compound	case	theory	remark	result
the reaction Ru(C6H6)(tmm)* → Ru(C6H6)* + tmm* on Ru(0001)	tmm: trimethylenemethane	harmonic transition-state theory on RPBE//rev-vdW-DF2	the path may rise further; only an estimate, as no saddle converged; the reactant is unbound in this method, so this means little	log10 of the forward rate constant in s⁻¹ (200 °C) -12.6; log10 of the forward rate constant in s⁻¹ (300 °C) -8.3; log10 of the forward rate constant in s⁻¹ (400 °C) -5.3
gaseous Ga(allyl)3	name: tris(allyl)gallium	ωB97M-V//ωB97X-D3(BJ)	-	Ga 4p share of the extra electron's orbital in the relaxed anion 54 %; Ga 4s share of the extra electron's orbital in the relaxed anion 16 %; C 2p share of the extra electron's orbital in the relaxed anion 16 %; H 1s share of the extra electron's orbital in the relaxed anion 5 %; share of the extra electron's orbital in the relaxed anion that lies outside the free atoms' occupied shells 6 %; root-mean-square radius of the extra electron's orbital in the relaxed anion 2.2 Å